According to r2SCAN+rVV10, a (110) superlattice of perovskite SrTiO3 and SrHfO3 (3 and 1 cation planes in turn, stress-free, space group P21, pseudocubic axes a ≤ b) (remark: this method missed its lab check; the cell is polar, so this may be a frozen ferroelectric's response; omits the quantum motion that keeps real SrTiO3 non-polar) has a soft-mode wavenumber along a of 132 cm⁻¹, an ω_soft (E ∥ b) of 132 cm⁻¹, a wavenumber of the soft transverse optical phonon polarised along c of 158 cm⁻¹, a relative contribution of the soft mode to the lattice dielectric constant along a of 0.48, a soft-mode fraction of the ionic dielectric constant along b of 0.18 and a proportion of the ionic dielectric response along c arising from the soft phonon of 0.24.

According to DFT-PBEsol, the anatase polymorph of TiO2 with substitution of 1 Ti by P and 1 O by N in every 16 formula units (lowest-energy configuration found, zero stress, space group P1, axes of the ideal anatase cell with a ≤ b) (remark: the same calculation in r2SCAN+rVV10 missed its lab check; the cell is polar, so this may be a frozen ferroelectric's response) has a soft-mode wavenumber along a of 257 cm⁻¹, an ω_soft (E ∥ b) of 225 cm⁻¹, a wavenumber of the soft transverse optical phonon polarised along c of 317 cm⁻¹, a relative contribution of the soft mode to the lattice dielectric constant along a of 0.14, a soft-mode fraction of the ionic dielectric constant along b of 0.11 and a proportion of the ionic dielectric response along c arising from the soft phonon of 0.21.

According to DFT-PBEsol, Ruddlesden-Popper-type Sr4Ti3O10 in which Sr is partly replaced by La and Na (2 and 2, respectively, per 2 formula units) (lowest arrangement found, stress-free, space group Pc, the ideal Ruddlesden-Popper cell's axes a ≤ b) (remark: the same calculation in r2SCAN+rVV10 missed its lab check; the Ruddlesden-Popper cell can't hold tilts that may lower it; the cell is polar, so this may be a frozen ferroelectric's response; its symmetry isn't settled) has a soft-mode wavenumber along a of 80 cm⁻¹, an ω_soft (E ∥ b) of 80 cm⁻¹, a wavenumber of the soft transverse optical phonon polarised along c of 182 cm⁻¹, a relative contribution of the soft mode to the lattice dielectric constant along a of 0.17, a soft-mode fraction of the ionic dielectric constant along b of 0.17 and a proportion of the ionic dielectric response along c arising from the soft phonon of 0.11.

At the DFT-PBEsol level, the anatase polymorph of TiO2 with substitution of 1 Ti by Sc and 1 O by Cl in every 16 formula units (stress-free Pm cell, most stable ordering found, in the frame of the ideal anatase cell with a ≤ b) (remark: the same calculation in r2SCAN+rVV10 missed its lab check; the cell is polar, so this may be a frozen ferroelectric's response) shows a soft-mode wavenumber along a of 59 cm⁻¹, an ω_soft (E ∥ b) of 60 cm⁻¹, a wavenumber of the soft transverse optical phonon polarised along c of 309 cm⁻¹, a relative contribution of the soft mode to the lattice dielectric constant along a of 0.17, a soft-mode fraction of the ionic dielectric constant along b of 0.16 and a proportion of the ionic dielectric response along c arising from the soft phonon of 0.12.

According to r2SCAN+rVV10, perovskite CaTiO3:Na,Nb (2 Na_Ca + 2 Nb_Ti per 8 f.u.) (one SQS supercell relaxed to zero stress, P1 symmetry, pseudocubic a ≤ b ≤ c) (remark: this method missed its lab check; the perovskite cell's tilts and polarity may come from its cation order; the cell is polar, so this may be a frozen ferroelectric's response; its force constants are noisier than usual) has a soft-mode wavenumber along a of 65 cm⁻¹, an ω_soft (E ∥ b) of 87 cm⁻¹, a wavenumber of the soft transverse optical phonon polarised along c of 94 cm⁻¹, a relative contribution of the soft mode to the lattice dielectric constant along a of 0.55, a soft-mode fraction of the ionic dielectric constant along b of 0.35 and a proportion of the ionic dielectric response along c arising from the soft phonon of 0.19.

According to r2SCAN+rVV10, perovskite BaZrO3:Na,F (1 Na_Ba + 1 F_O per 8 f.u.) (lowest-energy arrangement found, fully relaxed cell, space group Amm2, pseudocubic a ≤ b ≤ c) (remark: this method missed its lab check) has a soft-mode wavenumber along a of 35 cm⁻¹, an ω_soft (E ∥ b) of 35 cm⁻¹, a wavenumber of the soft transverse optical phonon polarised along c of 49 cm⁻¹, a relative contribution of the soft mode to the lattice dielectric constant along a of 0.16, a soft-mode fraction of the ionic dielectric constant along b of 0.16 and a proportion of the ionic dielectric response along c arising from the soft phonon of 0.36.

At the DFT (LDA) level, a (110) superlattice composed of the perovskites BaTiO3 and BaSnO3 (2 and 2 cation planes in turn, stress-free, space group Pma2, pseudocubic axes a ≤ b) (remark: the same calculation in r2SCAN+rVV10 missed its lab check; the cell is polar, so this may be a frozen ferroelectric's response) shows a soft-mode wavenumber along a of 82 cm⁻¹, an ω_soft (E ∥ b) of 82 cm⁻¹, a wavenumber of the soft transverse optical phonon polarised along c of 138 cm⁻¹, a relative contribution of the soft mode to the lattice dielectric constant along a of 0.11, a soft-mode fraction of the ionic dielectric constant along b of 0.11 and a proportion of the ionic dielectric response along c arising from the soft phonon of 0.22.

At the DFT-PBEsol level, Cd-alloyed CaTiO3 perovskite with 1 Cd on the Ca sublattice per 8 formula units (zero stress, Pm, pseudocubic a ≤ b ≤ c) (remark: the same calculation in r2SCAN+rVV10 missed its lab check; the perovskite cell's tilts and polarity may come from its cation order; the cell is polar, so this may be a frozen ferroelectric's response) shows a soft-mode wavenumber along a of 72 cm⁻¹, an ω_soft (E ∥ b) of 91 cm⁻¹, a wavenumber of the soft transverse optical phonon polarised along c of 106 cm⁻¹, a relative contribution of the soft mode to the lattice dielectric constant along a of 0.24, a soft-mode fraction of the ionic dielectric constant along b of 0.54 and a proportion of the ionic dielectric response along c arising from the soft phonon of 0.30.